Simulation summary

- gaseous PtMe3(NH2)⁺, doublet, cation of: amidotrimethylplatinum: ωB97X-D3(BJ) zero-point energy 3.676 eV
- gaseous NbHEt4, name: tetraethylhydridoniobium: ωB97X-D3(BJ) zero-point energy 7.263 eV
- gaseous As(OH)(OiPr)2⁻, doublet, in loosely held pieces, anion of: hydroxydiisopropoxyarsine: ωB97X-D3(BJ) zero-point energy 5.724 eV
- gaseous SnMe3(NiPr2), name: (diisopropylamido)trimethyltin: ωB97X-D3(BJ) zero-point energy 8.292 eV
- gaseous InCp3⁺, doublet, cation of: tris(cyclopentadienyl)indium: ωB97X-D3(BJ) zero-point energy 6.788 eV
- gaseous ScH(iPr)2⁻, doublet, rearranged, anion of: hydridodiisopropylscandium: ωB97X-D3(BJ) zero-point energy 5.068 eV
- gaseous Mo(PH3)⁻, sextet, in loosely held pieces, anion of: (phosphine)molybdenum: ωB97X-D3(BJ) zero-point energy 0.663 eV, lowest harmonic wavenumber 38 cm-1, highest harmonic wavenumber 2447 cm-1
- gaseous Ti(OMe)3(OSiMe3)⁺, doublet, cation of: trimethoxo(trimethylsiloxo)titanium: ωB97X-D3(BJ) zero-point energy 6.536 eV
- gaseous Pt(CO)3(PMe3)⁻, doublet, in loosely held pieces, anion of: tricarbonyl(trimethylphosphine)platinum: ωB97X-D3(BJ) zero-point energy 3.725 eV
- gaseous Co(CO)2(NO)(NCMe)⁻, doublet, in loosely held pieces, anion of: (acetonitrile)dicarbonyl(nitrosyl)cobalt: ωB97X-D3(BJ) zero-point energy 1.867 eV
- gaseous Ge(hmds)(OH), name: (bis(trimethylsilyl)amido)(hydroxo)germanium: ωB97X-D3(BJ) zero-point energy 6.668 eV
- gaseous TaCl4(Me-amd), name: tetrachloro(N,N'-dimethylacetamidinato)tantalum: ωB97X-D3(BJ) zero-point energy 3.749 eV
- gaseous ScPhCl2, name: dichloro(phenyl)scandium: ωB97X-D3(BJ) zero-point energy 2.523 eV
- gaseous Mn(NH2)(CO)3⁺, sextet, cation of: amidotricarbonylmanganese: ωB97X-D3(BJ) (remark: a ground state's spin is unsure) zero-point energy 1.224 eV
- gaseous ZrCl3(NiPr2)⁻, doublet, anion of: trichloro(diisopropylamido)zirconium: ωB97X-D3(BJ) zero-point energy 5.385 eV
- gaseous Ir(iPr-amd)(C2H4)⁺, doublet, cation of: (N,N'-diisopropylacetamidinato)(ethylene)iridium: ωB97X-D3(BJ) zero-point energy 8.203 eV